## amorphous In-Ga-Zn-O (In:Ga:Zn = 10:1:1), In atom (bonded to 5 O; to 6 O without the defect; 2.69 Å from the defect) at an O vacancy (charge 0; the missing O was bonded to 4 In; nearest metals In at 1.8 Å, In at 2.0 Å, In at 2.4 Å, In at 2.7 Å and In at 3.9 Å)
HSE06 on r2SCAN geometries results
remark: such values missed their lab check, which had only other elements; a learned potential made the glass
C_Q (e²qQ/h) of ¹¹⁵In: 236 MHz